A complex of In on the Hf site and an O vacancy defect (InHf–VO) in m-HfO2 (charge +2, spin 1/2, on the O site with 3 Hf at a mean 2.08 Å, about C1 symmetry, nucleus: Hf with 7 O at 2.04 to 2.26 Å, 4.56 Å from the atom with the most spin) was studied in r2SCAN on HSE06 geometries, where its ∫(ρ↑ − ρ↓) dV over the atom's Voronoi cell equals 0.002 electrons.